Computed values

bare CoSi₂(111) slab whose topmost trilayer is Si–Co–Si, surface Co atom (bonded to 7 Si, and to Ni of the adsorbate; 0.5 Å below the adsorbate-free surface's top heavy atom) beside intact adsorbed NiCp2, adsorbed at a surface density of 0.91 × 10¹⁴ per cm² by r²SCAN+rVV10 (remark: partly dissociated, with a bond stretched by over 18%) -> length of the shortest cobalt–silicon bond 2.26 angstrom, maximum bond distance r_max(Co–Si) 2.36 angstrom, distance from surface Co to the bonded Ni atom of the adsorbate 2.77 angstrom